DFT results

| Formula | Symmetry | Case | Method | Remark | Result |
|---|---|---|---|---|---|
| K2IrBr6 | #225 | (1 1 1) surface, 11.7 Å film | HSE06 | doubtful: it includes the strain energy of another functional's geometry | surface energy 0.06 J/m² |
| MgLa3AlS7 | #173 | As-for-S substitution (As_S) (site 3 of 3), 1 in 14 | r2SCAN | - | net spin moment of the cell 1 μB; largest spin moment on one atom 0.386 μB |
| Rb2MgCdF6 | #225 | (1 1 0) surface, 6.0 Å film | HSE12s | - | computed band gap 5.82 eV |
| HgZn2S2Se | #160 | (11-20) surface, 7.9 Å film | LDA | doubtful: it includes the strain energy of another functional's geometry | surface energy 0.42 J/m² |
| Ta3Nb5As3P5 | #8 | neutral P on the As site (P_As) (site 2 of 3), 32-atom cell, from the pure elements | r2SCAN | - | formation energy -0.59 eV |
| CaAg2Ga2 | #139 | Cd-for-Ga substitution (Cd_Ga), 1 in 18 | PBEsol | - | substitution energy 0.55 eV |
| L12 TaRh3 | #221 | - | WC | - | density of states within about 0.2 eV of the Fermi level 0.529 states/eV per atom; mean Fermi velocity 5.310 10⁵ m/s |
| CoPdNi3 | R3m | (11-20) surface, 5.1 Å film | r2SCAN | - | mean distance to the nearest neighbour 2.394 Å; distance between the film's outermost nuclei 4.261 Å; shortest distance between two atoms 2.315 Å |
| MgZrN2 | I41/amd | - | PET-OMAD-S (machine-learned potential) | - | formation energy -1.54 eV per atom |
| FeAlSi | #107 | neutral Fe vacancy (V_Fe), 27-atom cell, from the pure elements | OFR2 | doubtful: it includes the strain energy of another functional's geometry | formation energy 2.14 eV |
| TiVCoAl | #216 | (1 1 0) surface, 6.3 Å film | r2SCAN+rVV10 | doubtful | largest spin moment on one atom 2.322 μB |
| TaAl6 | #139 | (1 0 1) surface, 8.4 Å film | PBEsol | - | work function 4.01 eV |
| In2Al8N8SbAs | #81 | - | PET-MAD-S 1.6 (machine-learned potential) | - | bulk modulus 150 GPa |
| Ga8PAs7 | #35 | neutral Ga vacancy (V_Ga) (site 3 of 4), 32-atom cell | MS1 | - | computed widest gap near the Fermi level 0.875 eV; computed gap between filled and empty levels 0.000 eV |
| Ta2PdSe6 | #12 | S-for-Se substitution (S_Se) (site 2 of 3), 1 in 18 | HSE06+D3(BJ) | - | substitution energy -0.42 eV |
| ScInMnSe3 | Cmcm | (110) surface, 3.7 Å film | PBEsol | not the ground state | mean distance to the nearest neighbour 2.484 Å; distance between the film's outermost nuclei 2.734 Å; shortest distance between two atoms 2.365 Å |
| K2ZrCl4Br2 | #87 | - | HSE06 | - | formation energy -2.00 eV per atom |
| PbSn2Te3 | #71 | (0 1 0) surface, 9.5 Å film | r2SCAN | - | electron affinity 3.75 eV |
| LiLaGe2 | Pnma | neutral La vacancy, 32-atom cell | PBEsol | - | density of states within about 0.4 eV of the Fermi level 0.266 states/eV per atom |
| MgSc2RuC | #123 | neutral native Mg interstitial (Mg_i), 30-atom cell | HSE06 | - | density of states within about 0.4 eV of the Fermi level 0.301 states/eV per atom |
| Cd2HgSSe2 | #156 | - | vdW-DF-cx | doubtful: it includes the strain energy of another functional's geometry | formation energy -0.42 eV per atom |
| CaCO3 | #2 | (0 0 1) surface, 18.7 Å film | r2SCAN | - | ionization energy 6.28 eV |
| YLuZn2P2O2 | #10 | - | HSE06 | - | computed band gap 1.85 eV |
| KCaClBr2 | #63 | - | SevenNet-0 (machine-learned potential) | - | bulk modulus 17 GPa |